First-principles data

## La2OSe2 (#36)
r2SCAN+rVV10 results
electron mass (along a): 0.46 m_e
electron mass (along b): 0.83 m_e
electron mass (along c): 0.84 m_e

## strontium hexafluorogermanate (#148)
DFT-r2SCAN results
electron mass (in the ab plane): 0.65 m_e
electron mass (along c): 0.63 m_e

## Na2SrThS4 (P2/m)
r2SCAN+rVV10 results
electron mass (at 2° from [101]): 0.65 m_e
electron mass (along b): 0.67 m_e
electron mass (along [10−1]): 2.8 m_e

## TlCaCo2Br8 (P-1)
r2SCAN+U+rVV10 results
electron mass (at 25° from the normal to the ac plane): 1.8 m_e
electron mass (at 14° from [101]): 4.5 m_e
electron mass (at 25° from a): 30 m_e

## Ca2BiSbO6 (P21/m)
DFT-r2SCAN results
electron mass (at 12° from [10−1]): 0.42 m_e
electron mass (at 14° from [101]): 0.66 m_e
electron mass (along b): 0.93 m_e

## lithium hexafluorohafnate (#162)
DFT-r2SCAN results
electron mass (in the ab plane): 6.3 m_e
electron mass (along c): 7.1 m_e

## Ca3PtP2 (#62)
DFT-r2SCAN results
electron mass (along b): 0.67 m_e
electron mass (along c): 0.70 m_e
electron mass (along a): 1.1 m_e

## ZnGe2VO6 (#14)
r2SCAN+U results
electron mass (at 6° from c): 0.38 m_e
electron mass (at 6° from the normal to the bc plane): 0.45 m_e
electron mass (along b): 0.47 m_e

## ThTa2O7 (#12)
DFT-r2SCAN results
electron mass (along b): 0.41 m_e
electron mass (at 2° from c): 1.4 m_e
electron mass (at 2° from the normal to the bc plane): 38 m_e

## NaTlWF6 (P-31c)
r2SCAN+U results
electron mass (along c): 26 m_e

## C18H18O4S2 (#5)
r2SCAN+rVV10 results
electron mass (along b): 1.4 m_e
electron mass (at 8° from c): 6.0 m_e
electron mass (at 8° from the normal to the bc plane): 12 m_e

## Sr4CdF10 (I4/m)
DFT-r2SCAN results
electron mass (in the ab plane): 0.69 m_e
electron mass (along c): 0.63 m_e

## Mn3Sc3S8 (C2/m)
DFT-r2SCAN results
electron mass (along b): 1.4 m_e
electron mass (at 2° from a): 1.5 m_e
electron mass (at 2° from the normal to the ab plane): 7.8 m_e

## GdY3Fe4O12 (#6)
r2SCAN+U results
electron mass (along c): 2.4 m_e
electron mass (along a): 6.3 m_e
electron mass (along b): 8.0 m_e

## SbH2Cl6 (C2/c)
r2SCAN+rVV10 results
electron mass (at 2° from c): 15 m_e
electron mass (along b): 17 m_e

## BaSrMnTe3 (#62)
r2SCAN+rVV10 results
electron mass (along b): 0.42 m_e
electron mass (along a): 0.74 m_e
electron mass (along c): 0.90 m_e